Computed values

According to r2SCAN meta-GGA, trigonal potassium chromium telluride KCrTe$_2$ (No. 164) has an E$_{form}$ of -0.82 eV/atom.

At the DFT (PBE) level, monoclinic Sm$_2$Rh$_{15}$ intermetallic (No. 12) (remark: 4f moments left out) shows a net spin moment of 0.00 μB per atom.